Simulation summary

formula & space group & case & method & WF [eV] \\
\hline
Sc$_5$SbSe$_5$ & C2/m, no. 12 & (010) surface plane & DFT-r2SCAN & 3.6 \\
Y$_5$N$_4$ & P$\bar{3}$m1, no. 164 & (0001) surface plane & DFT (LDA) & 4.4 \\
FeCoB & Fmmm, no. 69 & (131) surface plane & DFT-r2SCAN & 4.9 \\
Pd$_5$In$_3$ & Pbam, no. 55 & (041) surface plane & DFT-r2SCAN & 4.6 \\
Cu$_6$Sn$_5$ & C2/c, no. 15 & (010) surface plane & DFT-r2SCAN & 4.4 \\
Ca$_2$Au$_6$Si$_3$ & P$\bar{6}$2m, no. 189 & (10$\bar{1}$1) surface plane & DFT-r2SCAN & 4.0 \\
Ni6SiAs & P4/mmm & (113) surface, no spin & DFT-r2SCAN & 4.8 \\
Ti$_2$MoIr & Fm$\bar{3}$m, no. 225 & (110) surface plane & DFT-r2SCAN & 4.4 \\